Computed values

According to r²SCAN, CuCdAlS3 (Cm, #8) (remark: signs depend on the cell's orientation) has a piezoelectric constant e31 of -0.02 C/m², a piezoelectric constant e32 of 0.18 C/m², a piezoelectric constant e33 of -0.05 C/m² and a piezoelectric constant e35 of -0.13 C/m². According to r2SCAN+rVV10, AlTe (P6_3/mmc, #194) has an averaged Al self-IFC of 129 N/m and an averaged Te self-IFC of 111 N/m. According to r²SCAN, Y4SiSe2S (P2/m, #10) has an electron-phonon interaction constant λel-ph of 0.30, a Σλ_ν/λ for the three lowest phonon branches (ν = 1–3) of 13 %, a superconducting transition temperature of 0.00 K, a Tc (anisotropic) of 0.00 K, a phonon-enhanced Sommerfeld coefficient of 8.1 mJ/(K² mol of formula units) and a density of states at the Fermi level for both spins of 0.33 per eV per atom. According to r2SCAN + SOC, holes in Cu2ZnSiSe4 (Pmn21) (remark: The undoped crystal's own electrons and holes change the coefficient by 10 μV/K or more up to 10¹⁸ per cm³ at 900 K, and the second set's often at heavier doping and lower temperature too. Those values hang on the gap, and on giving electrons and holes the same relaxation time. r2SCAN usually makes a gap too narrow. HSE06 gives these bands a gap of 1.64 eV) has a thermoelectric power (TEP) at 600 K with doping of 1e+18 per cubic centimetre of 594 μV/K, a thermoelectric power (TEP) at 600 K with doping of 1e+19 per cubic centimetre of 398 μV/K, a thermoelectric power (TEP) at 600 K with doping of 1e+20 per cubic centimetre of 217 μV/K and a thermoelectric power (TEP) at 600 K with doping of 1e+21 per cubic centimetre of 106 μV/K.